{"formula": "Ti(N(CH3)2)2CpN adsorbed on N/Ti-terminated TiN(100)", "xc": "rev-vdW-DF2", "Ti–C bond length in the adsorbate [Å]": 2.46}
{"formula": "Ti(CH3)Cl3/TiSi2(021) adsorption system (C49 phase, Si outermost layer, axes ordered a < c < b)", "xc": "rev-vdW-DF2", "Ti–C bond length in the adsorbate [Å]": 2.05, "C–H bond length in the adsorbate [Å]": 1.10, "Ti–Cl bond length in the adsorbate [Å]": 2.20}